Calculated properties

r²SCAN gives Cu$_{3}$Hf (Pmmn, orthorhombic) a shortest Cu–Cu distance of 2.51 Å and a nearest-neighbour Hf–Cu distance of 2.66 Å.
r2SCAN+rVV10 predicts that Cs2Br5Cl12 (C2/m) has a shortest Cl–Cl distance of 2.08 Å, a nearest-neighbour Br–Cl distance of 2.34 Å, a shortest Br–Br distance of 2.48 Å and a nearest-neighbour Cs–Cl distance of 3.52 Å.
r2SCAN+rVV10 predicts that C$_{8}$H$_{16}$Au$_{2}$N$_{8}$Ni (C2/m, monoclinic) has a nearest-neighbour N–H distance of 1.02 Å, a nearest-neighbour C–H distance of 1.09 Å, a nearest-neighbour C–N distance of 1.16 Å, a nearest-neighbour Au–C distance of 1.98 Å and a nearest-neighbour Ni–N distance of 2.09 Å.
r2SCAN+rVV10 gives ReAg$_{2}$RbBr$_{8}$ (P$\bar{1}$, triclinic) a nearest-neighbour Re–Br distance of 2.49 Å, a nearest-neighbour Ag–Br distance of 2.66 Å and a nearest-neighbour Rb–Br distance of 3.36 Å.
r²SCAN predicts that PdSbF$_{6}$ (Fm$\bar{3}$m, cubic) has a nearest-neighbour Sb–F distance of 1.95 Å and a nearest-neighbour Pd–F distance of 2.25 Å.
r²SCAN gives Sr$_{2}$H$_{2}$S (P$\bar{3}$m1, trigonal) a nearest-neighbour Sr–H distance of 2.52 Å and a nearest-neighbour Sr–S distance of 3.00 Å.
r²SCAN gives Zn$_{3}$Pd$_{2}$Y$_{3}$ (P$\bar{6}$2m, hexagonal) a nearest-neighbour Pd–Zn distance of 2.82 Å and a nearest-neighbour Y–Pd distance of 2.89 Å.
r2SCAN+rVV10 gives YNaK$_{2}$Cl$_{6}$ (P2$_{1}$/c, monoclinic) a nearest-neighbour Y–Cl distance of 2.62 Å, a nearest-neighbour Na–Cl distance of 2.73 Å and a nearest-neighbour K–Cl distance of 3.10 Å.